Bi2LaAlO6 [P4/mmm] by hybrid DFT (HSE06) (remark: doubtful: it includes the strain energy of another functional's geometry) -> formation energy per atom -1.55 eV/atom
tetragonal Ta₄AlW₅ [P4/mmm, #123] by MS1 -> calculated band gap Eg 0.00 eV
trigonal HfCr₃Al₂C₂ [P3m1, #156] by SevenNet-l3i5 (machine-learned potential) -> Voigt–Reuss–Hill shear modulus 66.72 GPa, Young's modulus (Voigt–Reuss–Hill average) 176.3 GPa, elastic constant C11 260.3 GPa, elastic constant C12 129.7 GPa, elastic constant C13 114.4 GPa, elastic constant C33 245.6 GPa
trigonal Co₃AuSn₂ [P-3m1, #164], ferromagnetic (11-20) sheets with alternating magnetization by DFT (r2SCAN) -> net magnetic moment μ 0.00 Bohr magnetons per atom
monoclinic NbVIr₁₀ [C2/m, #12] by r2SCAN+SOC -> calculated band gap Eg 0.00 eV
Na6H2ClF3 [Cm] by DFT-PBEsol -> Voigt–Reuss–Hill shear modulus 20.48 GPa, Young's modulus (Voigt–Reuss–Hill average) 50.68 GPa, Poisson's ratio from the Hill-averaged bulk and shear moduli 0.237, vL (polycrystal) 5.180 km/s, vt (polycrystal) 3.040 km/s
orthorhombic Fe₂CoNiGe₈ [Immm, #71], +1.6% biaxial strain parallel to (010) by DFT (LDA) -> calculated band gap Eg 0.00 eV
triclinic Cd₂Mn₂SSe₃ [P1, #1], +2.4% strain applied along the [001] axis by AK13 -> largest atomic spin magnetic moment 4.502 μB
cubic Ca₄Ga₆O₁₂S [I-43m, #217] by DFT-PBEsol -> me* 0.42 m0
orthorhombic Cd₃MnS₃Se [Amm2, #38] by PBEsol+SOC -> largest atomic spin magnetic moment 4.255 μB, magnitude of the largest atomic orbital magnetic moment 0.003 μB
tetragonal AuIn₃Sb₂Te₂ [P-4m2, #115] by DFT-PBEsol -> calculated band gap Eg 0.00 eV
orthorhombic germanium monoxide [Pnma, #62] by DFT (LDA) -> calculated band gap Eg 1.12 eV